According to PBEsol on HSE06 geometries, N on As's site next to interstitial H in zinc-blende GaAs (F-43m) (charge 0, spin 1/2, about C3v symmetry, nucleus: As with 4 Ga at 2.45 Å, 6.08 Å from the atom with the most spin, mean of 3 alike) has a quadrupole coupling eQVzz/h of ⁷⁵As of -2.87 MHz and a net spin on the atom (in its Voronoi cell) of 0.020 electrons.